Simulation summary

Ti(CH3CH(CH3)O)4 adsorbed on Si-terminated C54-TiSi2(111) precovered with 17.6 Ti per nm², slab area 1.82 × 10⁻¹⁴ cm² per cell / RPBE//rev-vdW-DF2 (remark: the same calculation in rev-vdW-DF2 missed its lab check on clean surfaces; an adsorbed state may be short-lived) / adsorption energy (negative if bound): -2.04 eV / change in adsorption energy from the clean surface (positive if weaker): -2.58 eV
antipolar orthorhombic (Pbca) Hf0.5Zr0.5O2 with Lu on 3.12% of the cation sites and Ta on 3.12% of the cation sites, stress-free, one quasi-random Hf15Zr15LuTaO64 cell / HSE06 on r²SCAN+rVV10 geometries (remark: not checked against measurements) / highest filled level relative to the polar Pca21 phase's (aligned at the anions): -0.13 eV / lowest empty level relative to the polar Pca21 phase's (aligned at the anions): -0.10 eV
amorphous SiO2 surface at a coverage of 4.1 OH per nm², C atom (in a molecule with no bond to the surface; bonded to 3 H and O; one of 3 alike) of intact adsorbed SiPh(OMe)3, coverage = 0.69/nm2 / PBEsol ΔSCF on r²SCAN+rVV10 geometries (remark: its lab check passed, but had no case like this; one small patch, and a learned potential made the glass; the surface is metastable, as it has a lower form) / core-level C 1s binding energy (from the vacuum level of the adsorbate-free surface, calibrated to one measured line): 292.10 eV
neutral Li atom interacting with a neutral Mn atom in vacuum, lowest-energy electronic state found / scalar-relativistic r²SCAN / highest occupied orbital energy (2.2 Å apart): -2.52 eV / highest occupied orbital energy (2.4 Å apart): -2.34 eV
amorphous In-Ga-Zn-O (In:Ga:Zn = 1:2:1), Ga atom (bonded to 4 O; 3.57 Å from the defect) at interstitial H (charge -1; as H on metal; nearest metals Zn at 1.5 Å, Ga at 2.1 Å, In at 3.3 Å, Zn at 3.4 Å and Ga at 3.5 Å) / r²SCAN (remark: not checked against measurements; a learned potential made the glass; usually not the lowest form at this charge; includes a lasting rearrangement of the glass; without the cell's charged background, about 0.2 eV higher per unit of positive charge; with the core hole its sign may differ) / initial-state Ga 1s binding-energy shift (relative to its element's mean in the defect-free film): -0.14 eV / initial-state Ga 1s binding-energy shift (relative to the same atom without the defect): 0.13 eV
gamma-InSe, interstitial Zn, atoms exchanged with reservoirs of the pure elements / r²SCAN+rVV10 with HSE06 band edges (remark: a lower state may be missing; not checked against measurements) / formation energy with Fermi level in mid gap: 0.99 eV / most stable charge with Fermi level in mid gap: 2 e
decomposition of surface-bound Si3H8 to surface-bound SiH3SiH2 and SiH3 on silicon-terminated Mo5Si3(110) / harmonic transition-state theory on RPBE//rev-vdW-DF2 (remark: it probably has a faster way to split; only an estimate, as no saddle converged; a reactant or product has no intact minimum) / log10 of the backward rate constant in s⁻¹ (300 °C, per site at unit coverages): -6.9
CTa (space group Fm-3m, No. 225), vacancy-mediated migration of Si, occupying the C lattice site, associated with a missing C atom / optB86b-vdW on r²SCAN geometries (remark: the same calculation in r2SCAN missed its lab check) / activation energy of diffusion at a fixed vacancy concentration: 3.14 eV
beta-N4Si3, substitutional Zr impurity at the Si site, charge -1, spin 1/2, about Cs symmetry, nucleus: Si with 4 N at 1.67 to 1.74 Å, 3.25 Å from the atom with the most spin / DD-PBE0 on HSE06 geometries (remark: the isotropic part lacks core polarization) / isotropic ²⁹Si hyperfine coupling a: -20.8 MHz / axial ²⁹Si hyperfine coupling b (A∥ = a + 2b): -1.37 MHz
a 6-atom Mo cluster on TiN(111), with a full layer of NH in the places of the next N, lowest form found, unreacted with the surface / PBEsol (remark: the same calculation in r2SCAN+rVV10 missed its lab check; rests on an intact structure that is metastable against reacting with the surface; an idealized termination) / binding energy per atom against isolated adatoms (positive if bound): 0.69 eV / energy to detach one atom as an isolated adatom: 0.62 eV / energy per atom relative to the bulk metal: 2.27 eV / binding energy per atom against free atoms (positive if bound): 4.85 eV / energy to split into adsorbed clusters of 4 and 2 atoms: 0.83 eV / energy to split into adsorbed clusters of 3 and 3 atoms: 2.06 eV
wurtzite-structure GaN alloyed with Sc at 16.7% cation-site occupancy, Sc atoms filling entire columns along c, relaxed lattice, Ga40Sc8N48 simulation cell, single ferroelectric domain / PBEsol (remark: not checked against measurements) / piezoelectric constant e33: 1.17 C/m² / piezoelectric constant e31: -0.47 C/m² / piezoelectric constant e15: -0.28 C/m² / piezoelectric constant e31,f of a clamped film: -0.89 C/m²
CH3CHCH2 adsorbed on the Si-terminated Mo3Si(110) surface / optB88-vdW//rev-vdW-DF2 (remark: the same calculation in rev-vdW-DF2 missed its lab check) / adsorption energy (negative if bound): -0.73 eV / formation energy (against CH4(g) and H2(g)): 2.07 eV
cleavage of iodine from surface-bound SiCl2I2, with SiCl2I and I both staying adsorbed, on tetragonal WSi2(112) terminated by silicon / optB88-vdW//rev-vdW-DF2 (remark: the same calculation in rev-vdW-DF2 missed its lab check; an adsorbate has partly split) / activation barrier from the adsorbed reactant: 0.08 eV
Al(CH3)ClF* dissociation to Al(CH3)F* + Cl* on the IrAl(110) surface exposing both Al and Ir / rev-vdW-DF2 (remark: this method puts whole depositions too far uphill) / reaction energy (each species adsorbed separately): 0.07 eV
amorphous In-Ga-Zn oxide (In:Ga:Zn = 2:1:1), O atom (neighbours Zn at 1.92 Å (which has 4 O), Zn at 2.08 Å (4 O), In at 2.14 Å (5 O), In at 2.15 Å (5 O); 3.33 Å from the defect) at an O vacancy (charge +2; the missing O was bonded to 3 In and 1 Zn; nearest metals Zn at 2.1 Å, In at 2.2 Å, In at 2.8 Å, In at 2.9 Å and Ga at 3.1 Å), 1 eV broadening, energy scale calibrated to ZnO's measured peak / r²SCAN with a full core hole (remark: not checked against measurements; a learned potential made the glass; includes a lasting rearrangement of the glass) / peak cross-section of the O K-edge absorption (1st of 4 peaks): 0.86 Mb / peak cross-section of the O K-edge absorption (2nd of 4 peaks): 0.77 Mb / peak cross-section of the O K-edge absorption (3rd of 4 peaks): 0.69 Mb / peak cross-section of the O K-edge absorption (4th of 4 peaks): 0.39 Mb
gas-phase reaction Ga(allyl) → Ga + allyl / ωB97M-V//PBE0-D3(BJ) (remark: not checked against measurements) / bond dissociation enthalpy at 298 K: 219.1 kJ/mol / Gibbs energy of reaction at 298 K and 1 bar: 184 kJ/mol / Gibbs energy of reaction at 500 K and 1 bar: 159 kJ/mol / Gibbs energy of reaction at 700 K and 1 bar: 134 kJ/mol
rutile O2Sn (space group P42/mnm, No. 136), substitutional Li impurity at the Sn site / r²SCAN with HSE06 band edges (remark: a further charge may be stable) / highest stable charge: 0.00 e / lowest stable charge: -3 e
reaction W(CH3NCH2)(N(CH3)2)* → W(N(CH3)2)* + CH3NCH2* on W(110) / r²SCAN+rVV10//rev-vdW-DF2 (remark: the same calculation in rev-vdW-DF2 missed its lab check) / activation barrier from the adsorbed reactant: 1.29 eV
Ge (space group Fd-3m, No. 227), 1/2[1-10](111) slip, shuffle set, free-electron concentration of 10×10²⁰ cm⁻³ / LDA on r²SCAN geometries (remark: not checked against measurements) / unstable stacking fault energy (relaxed only along the normal): 990 mJ/m²
hexagonal GaN, pair made of a substitutional O impurity at the N site and a Ga vacancy, charge 0, spin 1, about Cs symmetry, nucleus: N with 3 Ga at 1.87 to 1.88 Å, 3.44 Å from the atom with the most spin / r²SCAN on HSE06 geometries (remark: the ground state is unsure) / quadrupole coupling eQVzz/h of ¹⁴N: -0.66 MHz / net spin on the atom (in its Voronoi cell): 0.199 electrons
a free-standing (001) film of 6 cation layers cut from antipolar orthorhombic (Pbca) HfO2, indexed on a 10.0 × 5.2 × 5.0 Å cell, with 2 × (O replaced by NH) on each face per 52 Å² cell / r²SCAN on r²SCAN+rVV10 geometries (remark: not checked against measurements; sensitive to the arrangement of H) / magnitude of the difference between its faces' vacuum levels: 0.00 eV
hexafluoroacetylacetone (enol) adsorbed on hydroxylated bixbyite Y2O3(111), with 3.1 bridging OH per nm², coverage 0.52 per nm², reacted: split into C5HO2F6 (on Y) and H (on O), 1 O-H bond opened / RPBE-D3//r²SCAN+rVV10 (remark: not checked against measurements; other products may be lower) / reactive adsorption energy from the gas (negative if exothermic): -2.62 eV
Au (space group Fm-3m, No. 225), tensile axis ∥ [110], all other σij = 0 / r²SCAN / transverse strain (along [001], at 1% tensile strain): -0.8 % / transverse strain (along [001], at 2.5% tensile strain): -2.1 % / transverse strain (along [001], at 3.1% tensile strain): -2.6 % / transverse strain (along [001], at 3.8% tensile strain): -3.1 % / transverse strain (along [001], at 4.3% tensile strain): -3.5 % / transverse strain (along [001], at 5% tensile strain): -4.1 %
gas-phase dissociative ionization e⁻ + Nb(NtBu)(NEt2)3 → Nb(NEt2)3 + NtBu⁺ (rearranged) + 2 e⁻ / ωB97M-V//ωB97X-D3(BJ) (remark: not checked against measurements) / thermochemical threshold energy at 0 K: 11.60 eV
wz-GaN:Mg,Si with 12.5% Mg and 12.5% Si as percentages of all cation sites, σ = 0, single SQS configuration, Ga36Mg6Si6N48 / PBEsol (remark: not checked against measurements) / static permittivity perpendicular to c (at fixed strain): 10.18 / static permittivity along c (at fixed strain): 11.23
diffusion of the Si self-interstitial along the Σ3 (111)[1-10] symmetric tilt grain boundary in fluorite NiSi2 / PBEsol (remark: not checked against measurements) / migration barrier (along [1-10]): 0.76 eV / migration barrier (along [11-2]): 0.76 eV
hydroxylated α-Al2O3(0001) termination with 15.3 μ-OH/nm², surface O atom (bonded to 2 Al, and to Hf of the adsorbate; accepting an H bond from O; 0.1 Å above the adsorbate-free surface's top heavy atom; one of 2 alike) beside the adsorbed product of the step O-H* + O-Hf(OH)3* → (O)2Hf(OH)2* + H2O (earlier: HfCl4 binds at O-H and loses Cl as HCl, then H2O replaces the grafted group's Cl with OH, releasing HCl (three times)), coverage = 0.73/nm2 / HSE06 ΔSCF on r²SCAN+rVV10 geometries (remark: its lab check passed, but had no case like this; the product may have lower forms) / core-level O 1s binding energy (from the vacuum level of the adsorbate-free surface, calibrated to one measured line): 533.98 eV / core-level O 1s binding-energy shift (relative to the substrate's own line): -0.17 eV
cleavage of the Si–O bond of SiH3-OH by F⁻ in water, associative pathway, 3 additional explicit waters, etchant concentration 1 mol/L / r²SCAN-D4/SMD//B3LYP-D4 (remark: this method missed its lab check; no saddle was found, so a constrained structure stands in for it) / Gibbs energy of the second transition state relative to the separated reactants (Si-O breaks and H transfer, 25 °C): 77.3 kJ/mol
step Ti(CH3)F3* + H* → TiF3* + CH4* on the Al-terminated γ-TiAl(110) surface / harmonic transition-state theory on RPBE//rev-vdW-DF2 (remark: a much lower path may exist) / log10 of the forward rate constant in s⁻¹ (200 °C, per site at unit coverages): 1.2 / log10 of the forward rate constant in s⁻¹ (300 °C, per site at unit coverages): 3.4 / log10 of the forward rate constant in s⁻¹ (400 °C, per site at unit coverages): 4.9
InGaZnO4 (amorphous), O atom (bonded to 2 In, 1 Ga and 1 Zn at 1.89 to 2.19 Å), no defects, quench #1 / HSE06 on r²SCAN geometries (remark: such values missed their lab check; a learned potential made the glass) / quadrupole coupling C_Q of ¹⁷O: 2.67 MHz
single Ru adatom on freestanding graphene with a divacancy passivated by 4 H atoms, one per edge atom / HSE06+rVV10 on r²SCAN+rVV10 geometries (remark: not checked against measurements; leaving the opening costs more; a lower state that displaces an atom of the sheet isn't counted) / barrier to pass through the sheet from its deepest site: 1.20 eV
bare Ru(0001), Mo atom (in C12H10Mo; bonded to 10 C, and to 2 Ru of the surface) of reacted Mo(C6H6)2 (split into C12H10Mo (on Ru) and 2 × H (on Ru)), coverage 0.99 per nm² / r²SCAN+rVV10 (remark: other products may be lower) / shortest bond length Mo-C: 2.23 Å / longest bond length Mo-C: 2.42 Å / shortest bond length Mo-Ru (to the surface): 2.62 Å / longest bond length Mo-Ru (to the surface): 3.02 Å / height above the adsorbate-free surface's top heavy atom: 2.5 Å